Relaxed structures from a DFT study of Ta on Si's site at the Si core of the basal 30° Shockley partial in SiC (P63mc)

They can include metastable forms and reference structures, such as a clean host or a free molecule. Learned potentials proposed many of the starting structures, and made any amorphous part.

The defect in the dipole's cell (C448Si447Ta, net moment 1 μB), relaxed in r2SCAN:
896
Lattice="19.1785 -20.1684 -0.681 18.2296 20.1684 0.7312 0 0 12.3107" pbc="T T T"
Si 11.868 0.266 0.045
Si 20.807 -2.199 0.127
C 15.393 -0.329 0.085
C 17.273 -17.956 0.198
Si 20.837 -17.332 0.198
C 20.891 -5.353 0.235
Si 19.099 -4.729 0.224
C 19.043 -2.834 0.154
C 24.392 -2.8 0.181
Si 15.488 -2.218 0.191
Si 26.155 -2.133 0.165
C 15.554 -15.433 0.291
C 20.888 -15.442 0.251
Si 19.114 -14.809 0.263
C 19.141 -12.913 0.292
C 24.502 -12.926 0.312
Si 15.585 -12.288 0.328
Si 20.925 -12.29 0.291
C 15.592 -10.403 0.326
C 20.931 -10.398 0.3
Si 17.368 -9.772 0.301
Si 22.712 -9.763 0.319
C 17.36 -7.879 0.281
C 22.702 -7.861 0.31
Si 15.581 -7.261 0.297
Si 20.915 -7.244 0.278
C 15.56 -5.376 0.269
C 26.267 -5.305 0.349
Si 13.78 -4.756 0.31
Si 24.458 -4.696 0.269
C 13.739 -2.863 0.275
Si 10.25 -2.318 0.337
C 13.806 -12.902 0.368
C 10.257 -10.39 0.429
C 26.287 -10.401 0.38
Si 12.037 -9.774 0.377
Si 28.07 -9.765 0.446
C 12.033 -7.892 0.356
Si 10.253 -7.286 0.418
Si 26.277 -7.213 0.385
C 10.249 -5.414 0.421
C 28.065 -7.848 0.471
Si 8.48 -4.785 0.496
C 8.487 -2.906 0.536
C 31.689 -5.357 0.601
Si 29.92 -4.7 0.569
Si 8.668 0.248 0.592
C 3.224 -2.845 0.668
Si 5.001 -2.221 0.652
Si 31.823 -2.181 0.732
C 5.076 -0.327 0.75
C 30.076 -2.832 0.751
Si 3.328 0.313 0.779
Si 35.428 0.322 0.845
C 31.896 -0.285 0.86
C 3.427 2.203 0.875
Si 7.051 2.788 0.938
Si 30.156 0.376 0.951
C 8.848 2.116 0.989
Si 33.742 2.847 0.97
C 7.09 4.686 0.995
Si 5.304 5.339 0.964
Si 7.112 7.862 1.038
C 30.213 2.264 1.05
Si 10.698 5.298 1.121
Si 32.019 5.377 1.076
C 10.69 7.213 1.122
Si 28.483 2.978 1.156
C 28.491 4.832 1.17
Si 26.709 5.423 1.244
C 26.708 7.299 1.234
Si 12.473 7.854 1.204
Si 28.488 7.905 1.175
C 12.465 9.755 1.214
Si 24.927 10.399 1.229
C 24.93 12.28 1.224
Si 12.479 12.92 1.249
C 24.996 2.255 1.319
C 12.497 4.684 1.257
C 23.181 4.754 1.323
Si 16.077 5.349 1.327
Si 21.403 5.373 1.342
C 16.053 7.245 1.283
C 21.384 7.265 1.31
Si 17.829 7.875 1.304
Si 23.154 7.897 1.285
C 17.82 9.764 1.293
C 23.15 9.776 1.267
Si 14.251 10.388 1.261
Si 19.599 10.398 1.293
C 14.258 12.288 1.282
C 19.607 12.292 1.301
Si 17.832 12.914 1.31
Si 23.161 12.908 1.271
C 17.86 14.804 1.342
C 23.177 14.791 1.302
Si 16.09 15.438 1.343
Si 21.414 15.431 1.339
Si 25.068 0.356 1.437
C 14.339 2.19 1.421
C 19.704 2.216 1.426
Si 12.524 2.786 1.353
Si 17.916 2.837 1.425
Si 23.221 2.866 1.372
C 17.865 4.726 1.357
C 16.144 17.334 1.408
Si 17.932 17.964 1.422
C 23.336 -0.294 1.523
Si 19.802 0.321 1.531
C 18.009 19.86 1.5
C 18.055 -0.321 1.571
Si 14.45 0.299 1.598
C 19.934 -17.958 1.724
Si 18.169 -17.328 1.745
C 16.389 -2.846 1.73
C 21.715 -2.822 1.691
Si 18.144 -2.21 1.682
Si 23.481 -2.178 1.685
C 12.661 -0.351 1.693
C 18.217 -15.439 1.797
Si 16.447 -14.805 1.83
Si 21.793 -14.815 1.798
C 21.819 -12.916 1.828
Si 18.251 -12.29 1.836
Si 23.606 -12.294 1.849
C 18.259 -10.402 1.839
Si 20.037 -9.768 1.835
C 14.693 -7.881 1.846
C 20.027 -7.872 1.819
Si 18.245 -7.253 1.813
C 18.221 -5.365 1.776
C 23.573 -5.336 1.81
Si 16.438 -4.739 1.79
Si 21.774 -4.718 1.769
C 27.226 -2.713 1.777
Si 12.826 -2.234 1.806
C 16.471 -12.912 1.858
Si 12.924 -12.274 1.918
C 12.928 -10.397 1.908
C 23.608 -10.397 1.865
Si 14.702 -9.771 1.867
Si 25.392 -9.761 1.909
C 25.384 -7.849 1.913
Si 12.913 -7.266 1.883
Si 23.592 -7.231 1.854
C 12.893 -5.379 1.866
Si 11.113 -4.758 1.943
Si 27.196 -4.651 1.881
Si 9.365 -9.774 1.977
C 9.363 -7.899 1.963
Si 7.59 -7.276 2.023
Si 28.965 -7.224 2.032
C 7.599 -5.401 2.046
C 11.066 -2.832 1.95
C 28.976 -5.321 2.051
Si 5.841 -4.75 2.106
Si 7.667 -2.259 2.118
Si 32.597 -4.719 2.167
C 5.879 -2.856 2.165
Si 2.354 -2.208 2.219
Si 29.085 -2.147 2.183
C 7.828 -0.367 2.195
C 32.682 -2.823 2.261
Si 34.462 -2.199 2.286
C 2.424 -0.313 2.296
Si 0.672 0.32 2.321
Si 6.027 0.288 2.278
C 34.534 -0.303 2.378
Si 32.776 0.337 2.42
Si 27.632 0.553 2.371
C 6.127 2.175 2.445
Si 4.345 2.82 2.431
C 29.279 -0.281 2.483
C 32.852 2.225 2.509
C 4.395 4.714 2.488
Si 9.781 2.728 2.619
Si 31.1 2.873 2.584
C 9.791 4.646 2.624
C 31.129 4.758 2.626
Si 8.001 5.31 2.558
C 8.008 7.222 2.582
Si 9.792 7.851 2.65
C 27.62 2.373 2.719
Si 29.372 5.422 2.702
C 29.377 7.298 2.707
C 9.787 9.758 2.675
Si 11.57 10.393 2.744
Si 25.85 2.92 2.829
C 25.827 4.793 2.801
Si 13.395 5.33 2.798
Si 24.054 5.398 2.846
C 13.376 7.232 2.759
C 18.721 7.255 2.85
C 24.043 7.283 2.822
Si 15.155 7.866 2.81
Si 20.494 7.884 2.846
Si 25.818 7.904 2.779
C 15.146 9.758 2.807
C 20.487 9.77 2.83
C 25.816 9.778 2.76
Si 16.928 10.393 2.829
Si 22.264 10.402 2.81
C 11.571 12.301 2.771
C 16.936 12.29 2.844
C 22.27 12.29 2.812
Si 15.158 12.914 2.832
Si 20.499 12.914 2.84
C 11.607 2.136 2.895
C 22.353 2.231 2.93
Si 15.238 2.824 2.948
C 15.19 4.714 2.866
C 20.526 4.737 2.893
Si 18.745 5.361 2.889
C 15.189 14.806 2.867
C 20.522 14.801 2.872
Si 18.755 15.436 2.891
C 26.047 -0.247 2.99
Si 22.44 0.337 3.043
C 17.036 2.206 2.973
Si 20.574 2.848 2.951
C 18.803 17.33 2.951
C 15.401 -0.334 3.129
C 20.693 -0.31 3.089
Si 17.146 0.311 3.085
C 19.041 -2.834 3.235
C 24.447 -2.787 3.245
Si 20.804 -2.198 3.208
C 17.275 -17.955 3.277
Si 20.838 -17.332 3.274
C 20.889 -15.442 3.328
Si 19.115 -14.809 3.34
C 15.56 -5.376 3.343
C 20.889 -5.355 3.314
Si 19.098 -4.729 3.303
Si 24.476 -4.69 3.342
C 13.739 -2.867 3.331
Si 15.487 -2.222 3.255
Si 26.238 -2.115 3.257
Si 11.791 0.255 3.294
C 15.555 -15.432 3.37
C 13.807 -12.901 3.447
C 19.141 -12.913 3.37
C 24.499 -12.924 3.39
Si 15.586 -12.287 3.404
Si 20.925 -12.29 3.368
C 15.592 -10.403 3.4
C 20.93 -10.399 3.377
Si 17.368 -9.772 3.378
Si 22.712 -9.764 3.397
C 12.033 -7.892 3.434
C 17.36 -7.88 3.357
C 22.701 -7.864 3.388
Si 15.581 -7.261 3.374
Si 20.914 -7.245 3.356
C 26.283 -5.296 3.417
Si 13.781 -4.758 3.383
C 10.257 -10.389 3.507
C 26.287 -10.404 3.457
Si 12.037 -9.774 3.453
Si 28.07 -9.769 3.524
C 28.065 -7.857 3.549
Si 10.253 -7.287 3.486
Si 26.283 -7.21 3.459
C 10.248 -5.416 3.492
Si 8.477 -4.791 3.585
Si 29.898 -4.697 3.628
C 8.475 -2.917 3.647
Si 10.229 -2.316 3.597
C 31.678 -5.348 3.676
C 3.226 -2.844 3.74
C 29.949 -2.801 3.724
Si 5.003 -2.221 3.721
Si 31.766 -2.184 3.791
C 5.086 -0.326 3.793
Si 3.333 0.312 3.837
Si 8.594 0.263 3.841
C 31.868 -0.29 3.948
Si 35.431 0.323 3.926
C 3.43 2.203 3.95
Si 30.11 0.359 4.028
Si 7.037 2.803 4.023
Si 5.3 5.343 4.043
C 8.813 2.139 4.085
C 30.209 2.246 4.124
Si 33.745 2.849 4.05
C 7.082 4.696 4.074
Si 7.111 7.86 4.115
C 10.218 -0.506 4.159
Si 28.476 2.931 4.241
Si 10.7 5.298 4.195
Si 32.021 5.378 4.156
C 10.691 7.212 4.197
C 12.503 4.689 4.328
C 28.487 4.805 4.252
Si 26.712 5.416 4.322
C 26.71 7.296 4.312
Si 12.473 7.853 4.281
Si 28.487 7.907 4.254
C 12.466 9.754 4.292
C 23.151 9.776 4.344
Si 14.25 10.39 4.339
Si 24.928 10.4 4.306
C 24.931 12.282 4.301
Si 12.475 12.924 4.325
Si 23.161 12.909 4.346
C 24.996 2.261 4.392
Si 12.537 2.797 4.424
Si 23.222 2.867 4.446
C 17.863 4.725 4.436
C 23.181 4.754 4.4
Si 16.075 5.348 4.405
Si 21.404 5.373 4.419
C 16.052 7.245 4.361
C 21.384 7.265 4.387
Si 17.828 7.875 4.382
Si 23.154 7.897 4.362
C 17.82 9.764 4.37
Si 19.599 10.398 4.371
C 14.256 12.291 4.36
C 19.607 12.291 4.379
Si 17.832 12.914 4.388
C 17.861 14.803 4.421
C 23.178 14.792 4.375
Si 16.092 15.438 4.422
Si 21.415 15.431 4.414
Si 25.107 0.369 4.497
C 14.356 2.192 4.493
C 19.7 2.216 4.505
Si 17.913 2.836 4.503
C 16.155 17.333 4.493
Si 17.937 17.964 4.504
C 23.357 -0.289 4.581
Si 19.79 0.321 4.61
C 18.011 19.86 4.581
Si 23.501 -2.174 4.747
C 12.846 -0.366 4.749
C 18.035 -0.32 4.651
Si 14.535 0.298 4.66
C 19.937 -17.959 4.802
Si 18.171 -17.329 4.823
Si 21.778 -4.717 4.842
C 16.376 -2.843 4.808
C 21.728 -2.82 4.76
Si 18.134 -2.209 4.759
C 18.218 -15.439 4.876
Si 16.448 -14.804 4.908
Si 21.79 -14.811 4.877
C 16.471 -12.911 4.936
C 21.817 -12.914 4.906
Si 18.252 -12.29 4.914
Si 23.605 -12.294 4.927
C 18.258 -10.402 4.916
C 23.609 -10.397 4.942
Si 14.707 -9.777 4.945
Si 20.036 -9.769 4.913
C 14.704 -7.894 4.923
C 20.025 -7.873 4.896
Si 18.242 -7.253 4.89
Si 23.594 -7.232 4.927
C 12.926 -5.419 4.943
C 18.216 -5.365 4.853
C 23.578 -5.336 4.88
Si 16.432 -4.738 4.868
C 27.198 -2.73 4.877
Si 12.872 -2.261 4.88
Si 12.925 -12.273 4.995
C 12.928 -10.396 4.986
Si 25.392 -9.761 4.985
C 9.366 -7.891 5.041
C 25.385 -7.848 4.986
Si 12.929 -7.286 4.961
Si 11.153 -4.838 5.018
Si 27.187 -4.658 4.967
C 11.166 -3.008 5.02
Si 9.366 -9.771 5.055
Si 7.589 -7.278 5.102
Si 28.964 -7.228 5.106
C 7.592 -5.405 5.126
C 28.972 -5.325 5.123
Si 5.831 -4.756 5.185
Si 32.589 -4.723 5.24
C 5.846 -2.869 5.244
Si 7.604 -2.251 5.199
Si 29.025 -2.145 5.229
C 32.649 -2.828 5.316
Si 2.363 -2.209 5.297
C 7.616 -0.357 5.296
Si 34.446 -2.201 5.353
C 2.443 -0.313 5.373
Si 0.681 0.318 5.399
Si 5.931 0.304 5.37
C 29.164 -0.262 5.534
C 34.533 -0.305 5.45
Si 32.779 0.331 5.486
C 6.102 2.189 5.525
Si 4.335 2.832 5.511
C 32.852 2.221 5.585
C 4.389 4.721 5.566
Si 8.003 5.31 5.635
Si 9.8 2.741 5.686
Si 31.099 2.864 5.655
C 9.797 4.653 5.701
C 31.128 4.752 5.7
C 8.008 7.221 5.66
Si 9.793 7.848 5.728
C 27.59 2.372 5.788
Si 29.373 5.421 5.771
C 13.374 7.229 5.837
C 29.378 7.297 5.782
C 9.787 9.754 5.753
C 25.817 9.779 5.837
Si 11.57 10.392 5.821
C 11.57 12.3 5.848
C 10.245 -0.515 5.899
Si 25.836 2.929 5.902
C 15.189 4.713 5.947
C 25.822 4.798 5.88
Si 13.393 5.326 5.879
Si 24.051 5.401 5.923
C 18.722 7.255 5.927
C 24.042 7.284 5.899
Si 15.154 7.865 5.888
Si 20.495 7.884 5.924
Si 25.818 7.904 5.856
C 15.145 9.758 5.884
C 20.488 9.77 5.908
Si 16.927 10.393 5.907
Si 22.264 10.402 5.888
C 16.935 12.29 5.921
C 22.272 12.291 5.89
Si 15.156 12.914 5.909
Si 20.5 12.915 5.918
C 15.185 14.807 5.943
C 20.524 14.802 5.95
C 25.944 -0.284 6.043
C 11.638 2.155 5.955
C 22.356 2.23 6.005
Si 15.234 2.823 6.029
Si 20.576 2.848 6.027
C 20.527 4.736 5.97
Si 18.745 5.361 5.966
Si 18.758 15.436 5.969
C 18.811 17.331 6.03
Si 22.448 0.336 6.107
Si 27.588 0.553 6.149
C 17.033 2.207 6.055
C 15.392 -0.33 6.24
C 20.699 -0.311 6.158
Si 11.868 0.266 6.201
Si 17.142 0.312 6.183
C 19.041 -2.834 6.306
C 24.421 -2.802 6.324
Si 15.487 -2.219 6.346
Si 20.804 -2.2 6.276
Si 26.2 -2.14 6.331
C 17.273 -17.956 6.354
Si 20.837 -17.332 6.354
C 15.554 -15.434 6.447
C 20.889 -15.442 6.407
Si 19.115 -14.808 6.419
C 19.141 -12.913 6.447
Si 20.925 -12.29 6.446
C 17.36 -7.88 6.437
Si 20.914 -7.246 6.431
C 15.559 -5.376 6.425
C 20.889 -5.356 6.387
Si 19.099 -4.729 6.378
Si 24.466 -4.699 6.419
C 13.739 -2.862 6.43
C 13.806 -12.903 6.524
C 24.501 -12.927 6.467
Si 15.585 -12.288 6.483
C 15.592 -10.403 6.481
C 20.93 -10.399 6.455
C 26.286 -10.406 6.534
Si 12.036 -9.774 6.533
Si 17.368 -9.772 6.456
Si 22.711 -9.764 6.473
C 12.033 -7.892 6.512
C 22.701 -7.864 6.463
Si 15.58 -7.261 6.452
Si 26.28 -7.215 6.536
C 26.274 -5.304 6.496
Si 13.78 -4.756 6.466
Si 10.25 -2.318 6.492
C 10.257 -10.391 6.585
Si 28.069 -9.772 6.601
C 28.062 -7.863 6.623
Si 10.253 -7.285 6.573
C 10.249 -5.413 6.577
Si 8.48 -4.785 6.652
Si 29.894 -4.704 6.69
C 8.487 -2.906 6.691
C 29.94 -2.807 6.747
Si 8.668 0.248 6.747
C 31.676 -5.351 6.753
C 3.226 -2.845 6.825
Si 5.002 -2.221 6.808
Si 31.759 -2.195 6.855
C 5.077 -0.327 6.905
Si 3.329 0.313 6.935
C 31.88 -0.299 7.006
Si 35.426 0.322 7.001
C 3.428 2.203 7.031
Si 30.141 0.34 7.087
C 8.848 2.115 7.144
Si 7.051 2.788 7.094
Si 33.742 2.845 7.126
Si 5.303 5.338 7.12
C 30.202 2.239 7.194
C 7.09 4.685 7.151
Si 32.019 5.375 7.232
Si 7.111 7.859 7.193
Si 28.479 2.968 7.308
C 28.49 4.825 7.325
Si 10.698 5.297 7.276
C 10.69 7.212 7.277
Si 28.488 7.904 7.331
C 12.497 4.684 7.413
Si 26.71 5.42 7.399
C 16.053 7.245 7.438
C 26.709 7.297 7.389
Si 12.473 7.853 7.36
Si 23.154 7.896 7.44
C 12.465 9.753 7.369
C 17.82 9.764 7.448
C 23.151 9.776 7.422
Si 14.25 10.389 7.416
Si 19.599 10.398 7.448
Si 24.927 10.399 7.384
C 14.256 12.29 7.438
C 24.93 12.28 7.379
Si 12.474 12.922 7.403
Si 23.161 12.908 7.426
C 24.994 2.253 7.47
Si 12.524 2.786 7.508
Si 23.22 2.865 7.525
C 17.865 4.726 7.513
C 23.181 4.753 7.478
Si 16.077 5.349 7.482
Si 21.403 5.373 7.497
C 21.384 7.264 7.465
Si 17.829 7.875 7.459
C 19.607 12.291 7.456
Si 17.832 12.914 7.465
C 17.86 14.804 7.497
C 23.178 14.791 7.457
Si 16.09 15.437 7.497
Si 21.415 15.431 7.494
Si 25.061 0.354 7.584
C 14.34 2.19 7.576
C 19.704 2.216 7.581
Si 17.916 2.837 7.58
C 16.147 17.333 7.561
Si 17.933 17.964 7.577
C 18.055 -0.321 7.726
C 23.329 -0.298 7.671
Si 19.801 0.321 7.685
C 18.008 19.86 7.656
C 21.706 -2.825 7.833
Si 18.143 -2.21 7.835
Si 23.469 -2.184 7.819
C 12.662 -0.351 7.848
Si 14.45 0.299 7.754
C 19.934 -17.959 7.88
Si 18.169 -17.328 7.9
C 18.221 -5.365 7.93
Si 16.438 -4.739 7.945
Si 21.771 -4.72 7.918
C 16.388 -2.846 7.884
C 27.191 -2.728 7.947
C 18.217 -15.439 7.953
Si 16.448 -14.805 7.985
Si 21.793 -14.815 7.954
C 16.471 -12.912 8.013
C 21.818 -12.916 7.983
Si 18.252 -12.29 7.991
Si 23.605 -12.295 8.004
C 18.259 -10.402 7.994
C 23.607 -10.398 8.019
Si 14.702 -9.771 8.023
Si 20.037 -9.768 7.991
C 14.693 -7.881 8.001
C 20.028 -7.873 7.974
Si 12.913 -7.266 8.038
Si 18.245 -7.253 7.968
Si 23.591 -7.235 8.005
C 12.893 -5.38 8.021
C 23.569 -5.341 7.956
Si 27.182 -4.663 8.042
Si 12.827 -2.234 7.962
Si 12.924 -12.275 8.073
C 12.927 -10.398 8.063
Si 9.365 -9.775 8.132
Si 25.391 -9.764 8.062
C 9.363 -7.899 8.118
C 25.381 -7.855 8.062
Si 11.113 -4.758 8.099
C 11.066 -2.832 8.106
Si 7.59 -7.276 8.178
Si 28.962 -7.234 8.178
C 7.6 -5.401 8.201
C 28.967 -5.337 8.186
Si 5.841 -4.75 8.262
Si 32.593 -4.727 8.316
C 5.879 -2.856 8.32
Si 7.667 -2.259 8.273
Si 29.049 -2.169 8.277
C 32.658 -2.83 8.383
Si 2.354 -2.208 8.374
Si 34.448 -2.202 8.425
C 7.828 -0.367 8.351
Si 6.028 0.288 8.434
C 2.424 -0.313 8.452
C 34.526 -0.306 8.529
Si 0.672 0.319 8.476
Si 27.626 0.541 8.51
C 29.265 -0.305 8.638
Si 32.765 0.328 8.569
C 6.127 2.175 8.601
Si 4.346 2.82 8.587
C 4.395 4.713 8.643
C 32.847 2.219 8.66
Si 31.093 2.861 8.733
Si 8.001 5.31 8.714
C 8.008 7.222 8.738
Si 9.781 2.728 8.774
C 9.791 4.646 8.78
C 31.127 4.751 8.776
Si 9.792 7.85 8.806
C 9.786 9.756 8.832
C 27.616 2.361 8.87
Si 29.371 5.417 8.856
C 13.375 7.231 8.914
C 29.377 7.295 8.862
Si 25.818 7.903 8.934
C 25.816 9.777 8.915
Si 11.57 10.391 8.898
C 11.57 12.297 8.925
Si 25.849 2.916 8.982
C 15.191 4.714 9.022
C 20.526 4.736 9.048
C 25.827 4.79 8.955
Si 13.395 5.329 8.954
Si 18.745 5.361 9.044
Si 24.054 5.396 9.001
C 18.721 7.255 9.005
C 24.043 7.282 8.977
Si 15.155 7.865 8.965
Si 20.494 7.884 9.001
C 15.146 9.757 8.961
C 20.487 9.77 8.985
Si 16.928 10.393 8.984
Si 22.264 10.402 8.966
C 16.936 12.289 8.998
C 22.27 12.29 8.967
Si 15.158 12.912 8.987
Si 20.499 12.914 8.995
C 15.188 14.804 9.019
C 20.521 14.801 9.027
Si 18.755 15.435 9.046
C 26.03 -0.25 9.132
C 11.607 2.136 9.05
C 17.036 2.206 9.129
C 22.354 2.23 9.084
Si 15.238 2.824 9.104
Si 20.575 2.848 9.106
C 18.803 17.329 9.105
C 20.693 -0.311 9.243
Si 17.147 0.311 9.241
Si 22.439 0.335 9.195
C 15.401 -0.334 9.285
C 17.273 -17.956 9.43
Si 20.838 -17.333 9.43
C 19.04 -2.834 9.389
C 24.389 -2.794 9.376
Si 15.488 -2.222 9.411
Si 20.802 -2.2 9.358
Si 26.158 -2.129 9.378
Si 11.791 0.255 9.449
C 15.554 -15.434 9.523
C 20.889 -15.442 9.484
Si 19.114 -14.809 9.496
C 19.141 -12.913 9.525
C 24.499 -12.923 9.545
Si 20.925 -12.29 9.524
C 20.93 -10.399 9.533
Si 17.368 -9.772 9.533
C 17.36 -7.879 9.513
C 22.702 -7.864 9.542
Si 15.581 -7.261 9.53
Si 20.914 -7.245 9.511
C 15.561 -5.376 9.499
C 20.889 -5.354 9.468
Si 13.781 -4.758 9.538
Si 19.098 -4.729 9.458
Si 24.459 -4.694 9.489
C 13.74 -2.867 9.487
C 13.807 -12.903 9.6
Si 15.585 -12.288 9.559
C 15.592 -10.404 9.556
C 26.287 -10.403 9.612
Si 12.036 -9.774 9.609
Si 22.712 -9.765 9.552
C 12.033 -7.893 9.589
Si 10.253 -7.287 9.641
Si 26.275 -7.22 9.609
C 10.248 -5.416 9.647
C 26.262 -5.319 9.561
C 10.257 -10.389 9.662
Si 28.07 -9.766 9.681
C 28.064 -7.85 9.706
Si 8.477 -4.791 9.74
Si 29.916 -4.737 9.737
C 30.003 -2.881 9.736
C 31.691 -5.371 9.83
C 8.475 -2.917 9.802
Si 10.229 -2.316 9.753
C 3.225 -2.844 9.895
Si 5.003 -2.221 9.876
Si 31.772 -2.191 9.925
C 5.085 -0.326 9.949
Si 3.332 0.312 9.992
Si 8.594 0.263 9.997
C 31.864 -0.299 10.101
Si 35.428 0.322 10.078
C 3.43 2.203 10.105
Si 30.104 0.339 10.193
C 8.813 2.139 10.241
Si 7.037 2.803 10.179
Si 33.742 2.846 10.202
C 7.082 4.696 10.23
Si 5.3 5.344 10.198
C 10.218 -0.506 10.315
C 30.207 2.239 10.273
Si 32.019 5.375 10.308
Si 7.111 7.861 10.271
Si 28.475 2.923 10.394
C 28.486 4.8 10.406
Si 10.7 5.298 10.351
C 10.691 7.213 10.354
Si 12.473 7.853 10.438
Si 28.487 7.906 10.409
C 12.465 9.754 10.448
C 24.996 2.263 10.547
C 12.503 4.689 10.484
Si 26.712 5.414 10.477
C 16.052 7.244 10.516
C 21.384 7.265 10.542
C 26.71 7.294 10.467
Si 17.828 7.875 10.537
Si 23.154 7.897 10.517
C 17.82 9.764 10.526
C 23.151 9.776 10.499
Si 14.252 10.386 10.494
Si 19.599 10.398 10.526
Si 24.927 10.4 10.461
C 14.26 12.284 10.516
C 19.607 12.291 10.534
C 24.931 12.281 10.456
Si 12.481 12.912 10.48
Si 17.832 12.914 10.543
Si 23.161 12.909 10.502
C 23.177 14.792 10.53
Si 25.105 0.372 10.647
C 14.356 2.192 10.648
Si 12.537 2.797 10.579
Si 23.222 2.866 10.601
C 17.864 4.725 10.591
C 23.181 4.754 10.555
Si 16.076 5.348 10.56
Si 21.404 5.373 10.574
C 17.859 14.803 10.575
Si 16.089 15.436 10.574
Si 21.414 15.431 10.569
C 16.145 17.332 10.637
C 23.355 -0.289 10.736
C 19.702 2.215 10.66
Si 17.914 2.835 10.659
Si 17.932 17.963 10.654
C 18.008 19.859 10.735
C 18.037 -0.32 10.807
Si 14.535 0.298 10.816
Si 19.793 0.32 10.766
C 21.716 -2.82 10.916
Si 18.137 -2.209 10.915
Si 23.483 -2.175 10.899
C 12.846 -0.366 10.905
C 19.936 -17.96 10.957
Si 18.17 -17.329 10.977
C 18.217 -15.439 11.03
Si 21.79 -14.811 11.032
Si 18.243 -7.253 11.046
C 18.218 -5.364 11.009
C 23.574 -5.335 11.037
Si 16.433 -4.737 11.023
Si 21.775 -4.717 10.998
C 16.378 -2.842 10.964
C 26.985 -2.782 10.961
Si 12.872 -2.261 11.035
Si 16.447 -14.805 11.062
C 16.471 -12.912 11.091
C 21.817 -12.914 11.061
Si 12.924 -12.274 11.149
Si 18.251 -12.29 11.069
Si 23.605 -12.294 11.082
C 12.928 -10.396 11.141
C 18.258 -10.402 11.072
C 23.608 -10.397 11.098
Si 14.707 -9.777 11.1
Si 20.037 -9.768 11.069
Si 25.391 -9.76 11.142
C 14.704 -7.894 11.078
C 20.027 -7.872 11.052
C 25.384 -7.849 11.144
Si 12.93 -7.286 11.116
Si 23.593 -7.231 11.084
C 12.927 -5.419 11.099
Si 27.133 -4.668 11.112
Si 9.366 -9.771 11.21
C 9.366 -7.891 11.196
Si 11.153 -4.838 11.173
C 11.167 -3.008 11.175
Si 7.589 -7.278 11.257
Si 28.961 -7.21 11.264
C 7.591 -5.405 11.281
C 28.969 -5.274 11.274
Si 5.831 -4.756 11.34
Si 32.592 -4.727 11.395
C 5.846 -2.87 11.4
Si 7.603 -2.251 11.355
Ta 28.965 -2.25 11.42
C 32.653 -2.829 11.466
Si 2.36 -2.209 11.451
Si 34.448 -2.202 11.503
C 7.616 -0.357 11.451
C 2.442 -0.313 11.528
Si 5.931 0.304 11.525
C 34.534 -0.306 11.604
Si 0.679 0.318 11.553
Si 32.78 0.332 11.64
C 29.184 -0.185 11.749
C 6.102 2.189 11.681
C 32.851 2.222 11.737
Si 4.335 2.832 11.667
C 4.389 4.721 11.721
Si 9.8 2.741 11.842
Si 31.098 2.866 11.806
Si 8.003 5.311 11.791
C 8.008 7.223 11.816
C 27.587 2.381 11.948
C 9.797 4.654 11.857
C 31.128 4.754 11.853
Si 29.372 5.421 11.924
C 29.377 7.297 11.936
Si 9.793 7.85 11.884
C 9.787 9.757 11.909
C 25.819 4.801 12.035
Si 13.393 5.326 12.035
C 13.374 7.229 11.993
Si 15.155 7.864 12.043
Si 25.818 7.904 12.011
C 15.146 9.756 12.04
C 25.817 9.779 11.992
Si 11.568 10.395 11.977
Si 22.264 10.403 12.043
C 11.567 12.307 12.005
C 22.271 12.292 12.045
C 10.245 -0.515 12.054
C 11.638 2.155 12.11
Si 25.834 2.933 12.059
C 15.189 4.713 12.102
C 20.528 4.736 12.125
Si 18.746 5.36 12.122
Si 24.049 5.402 12.078
C 18.722 7.255 12.082
C 24.041 7.285 12.055
Si 20.494 7.884 12.079
C 20.488 9.77 12.063
Si 16.928 10.392 12.062
C 16.937 12.289 12.076
Si 15.159 12.912 12.065
Si 20.499 12.915 12.073
C 15.188 14.805 12.098
C 20.523 14.802 12.105
Si 18.756 15.436 12.123
C 25.941 -0.276 12.198
C 17.034 2.206 12.211
C 22.358 2.23 12.162
Si 15.234 2.823 12.184
Si 20.577 2.847 12.183
C 18.806 17.331 12.183
C 20.702 -0.311 12.317
Si 17.142 0.312 12.339
Si 22.452 0.336 12.265
Si 27.583 0.57 12.339
